formula  case  theory  remark  result
W_In defect near the interface between amorphous HfO2 and the amorphous In3GaZn2O8 beneath it  layer: amorphous In3GaZn2O8, distance from interface 2: 0.7 Å, bonded atoms: 6 O  HISS  one site in one model; includes a wider rearrangement of the stack; not converged with the cell's size  effective correlation energy U (charge +2) -0.86 eV
HfO2 on InGaZnO4 (both amorphous)  added Hf atom (bonded to 6 O at 1.95 to 2.24 Å; 2.9 Å into the amorphous InGaZnO4 from the interface) at Hf on Ga's site with added H (charge +2; 2.3 Å into the amorphous InGaZnO4 from the interface) in a stack  PBEsol ΔSCF on HSE06 geometries  atoms' shifts narrowly missed their lab check; one small model of the interface; includes a wider rearrangement of the stack; the band offset between the layers probably has the wrong sign  difference of the Hf 4f binding energy from that of gaseous HfF4 (the solid's counted from the valence band maximum of amorphous InGaZnO4, and the gas's from the vacuum level) -10.28 eV
a shorted capacitor of polar (Pca21) HfO2 (001) between W(110) electrodes  8 cation planes thick, bcc W strained to fit the film, abrupt single-domain model, polarization counted from cubic fluorite, with 1 O removed for each outermost cation at its top interface, polarized toward the top interface, at the interface that the polarization points toward  r2SCAN+rVV10  not checked against measurements; the film reconstructed here  distance from the film's outermost cations to the electrode's first plane 2.40 Å; buckling of the electrode's first plane 0.30 Å; Bader charge of the nearer half of the electrode -5.11 e/nm²
reaction Cu(CF3C(O)CC(CF3)O)(hfac)* → Cu(hfac)* + CF3C(O)CC(CF3)O* on Al/Cu-terminated η2-CuAl(001) (axes b < c < a)  hfac: hexafluoroacetylacetonate  harmonic transition-state theory on RPBE//rev-vdW-DF2  only an estimate, as no saddle converged  log10 of the forward rate constant in s⁻¹ (200 °C) 4.2; log10 of the forward rate constant in s⁻¹ (300 °C) 5.7; log10 of the forward rate constant in s⁻¹ (400 °C) 6.7; log10 of the backward rate constant in s⁻¹ (300 °C, per site at unit coverages) -0.7